DFT results

We ran HSE06 on MoPt (P4/nmm) and found that its volume is 15.2 Å³/atom.

When Pd2YLaO5 (Pm) is calculated with r2SCAN+D3(BJ)-ATM, the volume is 13.2 Å³/atom.

We ran HSE06 on ordered Zn0.2Cd0.8S0.2Se0.8 (Imm2) (strained +3% in shear between [100] and [010]) and found that its lowest optical phonon at the zone centre (negative if imaginary) is 36.85 cm⁻¹.

We ran r²SCAN on MnCd2Te3 (P6_3mc) (remark: not the ground state) and found that its volume is 34.2 Å³/atom.

We ran r²SCAN on AlNb3CN (P-3m1) and found that its density is 6.916 g/cm³, its mean distance to the nearest neighbour is 2.301 Å, its lattice constant a is 3.099 Å, its lattice constant c is 19.16 Å and its mean distance from the Nb site to its first shell of neighbours is 2.195 Å.

When Li4OI2 (I4/mmm) (on the lattice of Li4OBr2) is calculated with LDA (remark: without LO-TO splitting), the highest zone-center phonon frequency is 649 cm-1.

When ordered Cd0.25Zn0.75Se (R3m) (ε_biax = -2.4% in the (11-20) plane) is calculated with Stillinger-Weber (force field), the lowest optical phonon at the zone centre (negative if imaginary) is 49.42 cm⁻¹.

We ran r²SCAN on SnAgSr (Imm2) and found that its formation energy is -0.58 eV/atom.

When ordered Hg0.75Zn0.25Se0.25Te0.75 (Cm) is calculated with PBEsol, the mean distance from the Hg site to its 4 nearest neighbours is 2.771 Å.

When ordered Mg0.125Cd0.5Hg0.375S (P3m1) is calculated with PET-MAD-S 1.6+D3(BJ) (machine-learned potential), the lowest optical phonon at the zone centre (negative if imaginary) is 15.10 cm⁻¹, the mean lattice thermal conductivity at 300 K is 1.737 W/(m K), the lattice thermal conductivity across the c axis at 300 K is 2.226 W/(m K), the lattice thermal conductivity along the c axis at 300 K is 0.760 W/(m K) and the mean lattice thermal conductivity at 300 K with a single isotope of each element is 1.771 W/(m K).

When InN (indium nitride) (R3m) is calculated with sX-LDA, the calculated smallest direct gap is 0.168 eV. As measured, InN (P63mc) has a band gap of 0.7 eV (300 K, direct).

When PdCo4Sc5 (P4/mmm) is calculated with PET-OMat-S (machine-learned potential), the lowest optical phonon at the zone centre (negative if imaginary) is 57.42 cm⁻¹.

We ran HISS on Pt5PdCo2 (I4/mmm) (-1.2% strain applied along the [001] axis) and found that its net magnetic moment is 0.92 μB/atom.

We ran GLLB-SC on SnCaBeSiP4 (I-4) and found that its mean electron effective mass is 0.34 m_e.

When CdIn2HfO6 (R3) is calculated with r²SCAN, the density is 7.915 g/cm³, the mean distance to the nearest neighbour is 2.103 Å, the lattice constant a is 5.526 Å, the lattice constant c is 14.68 Å and the mean distance from the Hf site to its 6 nearest neighbours is 2.104 Å.

We ran HSE06 on PuCl3 (plutonium trichloride) (P6_3/m) (remark: doubtful) and found that its density of states within about 0.2 eV of the Fermi level is 0.732 states/eV per atom and its spin polarisation near the Fermi level is 100 %.